Compound	Case	Functional	Remark	Result
Y- and Ta-codoped o-ZrO2 (Pca2₁), Y at 6.25% and Ta at 6.25% of the cation sublattice	single-domain (001) epitaxial film at 0% in-plane biaxial strain, single Zr28Y2Ta2O64 SQS, 1 ∥ long axis, 3 ∥ polarization defined relative to the fluorite phase	r²SCAN+rVV10	not checked against measurements	piezoelectric constant e33 -1.69 C/m²; piezoelectric constant e31 -1.74 C/m²; piezoelectric constant e32 -1.86 C/m²; piezoelectric constant e15 -0.24 C/m²; piezoelectric constant e24 0.76 C/m²
wz-AlN:Zn,Ta with 16.7% Zn and 8.33% Ta as percentages of all cation sites	stress-free, Al36Zn8Ta4N48 SQS supercell, one configuration, monodomain	LDA	not checked against measurements	piezoelectric constant e33 1.71 C/m²; piezoelectric constant e31 -0.57 C/m²; piezoelectric constant e15 -0.31 C/m²; piezoelectric constant e31,f of a clamped film -1.22 C/m²
polar orthorhombic Hf0.5Zr0.5O2 with both Sn substitution (6.25% of cation sites) and uncompensated O-site vacancies (3.12% of O sites)	unstressed, one Hf15Zr15Sn2O62 special quasi-random structure, single-domain, long axis labelled 1, positive 3 along the polarization relative to the fluorite parent phase	LDA	not checked against measurements	piezoelectric constant e33 -1.45 C/m²; piezoelectric constant e31 -1.35 C/m²; piezoelectric constant e32 -1.70 C/m²; piezoelectric constant e15 -0.22 C/m²; piezoelectric constant e24 0.68 C/m²
polar orthorhombic (Pca21) Hf0.5Zr0.5O2 with In on 12.5% of the cation sites and Nb on 12.5% of the cation sites	stress-free, one quasi-random Hf12Zr12In4Nb4O64 cell, single domain, axis 1 the long one and 3 along the polarization as counted from fluorite	GGA-PBEsol	not checked against measurements	piezoelectric constant e33 -1.68 C/m²; piezoelectric constant e31 -2.50 C/m²; piezoelectric constant e32 -1.79 C/m²; piezoelectric constant e15 -0.39 C/m²; piezoelectric constant e24 0.73 C/m²